Simulation summary

According to r²SCAN+rVV10, MnSb4S7 in C2/m has a largest spin magnetic moment in an atom-centered sphere of 4.26 μB.
According to DFT-r2SCAN, Ca3Pt6SiB2 in R-3m has a lightness (L*) of 77, an a* of 5, a b* coordinate in CIELAB colour space of 6 and a CIELAB chroma C* of 8.
According to DFT-r2SCAN, HfPd5Pt6 in P2/m has a calculated band gap of 0.00 eV.
According to DFT-r2SCAN, CsRbNaF3 in P21/m has an average Bader charge of Cs of 0.89 e, an average Bader charge of Rb of 0.88 e, an average Bader charge of Na of 0.89 e and an average Bader charge of F of -0.89 e.